First-principles data

Au5Cu4Ge(110) (space group P4/mmm), 4.4 Å thick layer
functional: BEEF-vdW
calculated bandgap energy: 0.00 eV

AsSc4Se4(001) (space group I4/m), 5.4 Å thick layer
functional: GGA-PBEsol
calculated bandgap energy: 0.00 eV

AsBa2BiCd (space group Cmc2_1)
functional: HSE06
calculated bandgap energy: 0.40 eV

AuBi4Pd2(10-11) (space group R-3m), 3.9 Å thick layer
functional: HSE06
calculated bandgap energy: 0.00 eV

SiS (space group Imma)
functional: evGW0@r²SCAN
calculated bandgap energy: 1.24 eV

Rb5Au3O2 (space group Pbam), (100) surface, 14.6 Å film
functional: HISS
calculated bandgap energy: 2.08 eV

Ir2NpSi2 (space group P4/nmm)
functional: GGA-PBEsol
remark: not the ground state
calculated bandgap energy: 0.00 eV

Al3NiRu2(110) (space group P4/mmm), 6.3 Å thick layer
functional: MGGAC
calculated bandgap energy: 0.00 eV

AgAuSr(11-20) (space group P-6m2), 9.4 Å thick layer
functional: GGA-PBEsol
calculated bandgap energy: 0.00 eV

BPtV (space group Cmcm)
functional: HSEsol
calculated bandgap energy: 0.00 eV

AgTi2Zr3 (space group P4/mmm)
functional: BLYP
calculated bandgap energy: 0.00 eV

CuNi2Ru2(110) (space group I4/mmm), 7.4 Å thick layer
functional: r²SCAN
calculated bandgap energy: 0.00 eV